Simulation summary

formula & case & theory & remark & result \\
\hline
bare tetragonal SrTiO3(001), SrO-ended & ordered monolayer of the thiol C10H5F17S (R-SH → RS* + H*, R = 1H,1H,2H,2H-perfluorodecyl, H* on a surface anion), 3.3 molecules per nm², 1 per cell & optB88-vdW on rev-vdW-DF2 geometries & this kind of calculation missed its lab check; such changes were mostly too negative & work function shift relative to the uncoated surface, from the vacuum potential step in the absence of band bending 4.25 eV \\
bare monoclinic ZrO2(001) & ordered monolayer of the phosphonic acid C6H7O3P (R-PO(OH)2 → RPO3H* + H*, R = phenyl, H* on a surface anion), 2.48 molecules per nm², 2 per cell & BEEF-vdW on rev-vdW-DF2 geometries & this kind of calculation missed its lab check; such changes were mostly too negative; the surface may rebuild to a lower form; protons moved, so the layer isn't quite the equation's product; includes a rearrangement of the surface & work function shift relative to the uncoated surface, from the vacuum potential step in the absence of band bending -1.89 eV \\
bare β-Ga$_{2}$O$_{3}$(010) & ordered monolayer of the amine C12H27N (R-NH2 → RNH2*, R = dodecyl), packing density 4.37 molecules/nm², 3 per supercell & optB88-vdW on rev-vdW-DF2 geometries & this kind of calculation missed its lab check; such changes were mostly too negative; includes a rearrangement of the surface & work function shift relative to the uncoated surface, from the vacuum potential step in the absence of band bending -2.54 eV \\
clean Rh(111) & ordered monolayer of the carboxylic acid C8H8O2 (R-COOH → RCOO* + ½ H2, R = benzyl), packing density 4.6 molecules/nm², 2 per supercell & r2SCAN+rVV10 on rev-vdW-DF2 geometries & this kind of calculation missed its lab check; such changes were mostly too negative & work function difference (coated minus uncoated) -1.43 eV \\
Si(111), with one OH on each top Si atom & ordered monolayer of the silanetriol C8H20O3Si (O-H* + R-Si(OH)3 → O-Si(OH)2R* + H2O, R = octyl), packing density 3.13 molecules/nm², 2 per supercell & r2SCAN+rVV10 on rev-vdW-DF2 geometries & this kind of calculation missed its lab check; such changes were mostly too negative; the silanes aren't cross-linked & work function shift relative to the uncoated surface, from the vacuum potential step in the absence of band bending 0.32 eV \\
clean Au(111) & ordered monolayer of the carboxylic acid C8H8O2 (R-COOH → RCOO* + ½ H2, R = benzyl), packing density 3.92 molecules/nm², 2 per supercell & optB88-vdW on rev-vdW-DF2 geometries & this kind of calculation missed its lab check; such changes were mostly too negative; noisy by about 0.05 eV; without the herringbone reconstruction & work function difference (coated minus uncoated) -0.60 eV \\
clean rutile SnO$_{2}$(110) slab & ordered monolayer of the phosphonic acid C6H6F9O3P (R-PO(OH)2 → RPO3H* + H*, R = 1H,1H,2H,2H-perfluorohexyl, H* on a surface anion), packing density 1.86 molecules/nm², 2 per supercell & optB88-vdW on rev-vdW-DF2 geometries & this kind of calculation missed its lab check; sensitive to the slab's thickness; such changes were mostly too negative; protons moved, so the layer isn't quite the equation's product & work function shift relative to the uncoated surface, from the vacuum potential step in the absence of band bending -0.06 eV \\
α-quartz SiO$_{2}$(0001) slab with a geminal hydroxyl coverage of 9.7 OH/nm² & ordered monolayer of the aminosilane C10H16F9NSi (O-H* + R-SiMe2(NMe2) → O-SiMe2R* + HNMe2, R = 1H,1H,2H,2H-perfluorohexyl), packing density 1.95 molecules/nm², 2 per supercell & r2SCAN+rVV10 on rev-vdW-DF2 geometries & this kind of calculation missed its lab check; such changes were mostly too negative & work function shift relative to the uncoated surface, from the vacuum potential step in the absence of band bending -0.04 eV \\
clean Pt(111) & ordered monolayer of the thiol C2H6S (R-SH → RS* + ½ H2, R = ethyl), packing density 5 molecules/nm², 1 per supercell & optB88-vdW on rev-vdW-DF2 geometries & this kind of calculation missed its lab check; such changes were mostly too negative; noisy by about 0.05 eV & work function difference (coated minus uncoated) -2.35 eV \\
clean Cu(100) & ordered monolayer of the alcohol C18H38O (R-OH → RO* + ½ H2, R = octadecyl), packing density 3.94 molecules/nm², 1 per supercell & optB88-vdW on rev-vdW-DF2 geometries & this kind of calculation missed its lab check; such changes were mostly too negative; noisy by about 0.05 eV & work function difference (coated minus uncoated) -0.64 eV \\
clean Ti(0001) & ordered monolayer of the thiol C18H38S (R-SH → RS* + ½ H2, R = octadecyl), packing density 4.49 molecules/nm², 1 per supercell & optB88-vdW on rev-vdW-DF2 geometries & this kind of calculation missed its lab check; r2SCAN+rVV10's magnetism here may be an artefact; such changes were mostly too negative; noisy by about 0.05 eV; without spin, though the layer may be magnetic & work function difference (coated minus uncoated) -1.91 eV \\
clean Co(0001) & ordered monolayer of the sulfonic acid C10H5F17O3S (R-SO3H → RSO3* + ½ H2, R = 1H,1H,2H,2H-perfluorodecyl), packing density 2.72 molecules/nm², 1 per supercell & optB88-vdW on rev-vdW-DF2 geometries & this kind of calculation missed its lab check; such changes were mostly too negative; noisy by about 0.05 eV & work function difference (coated minus uncoated) -0.81 eV \\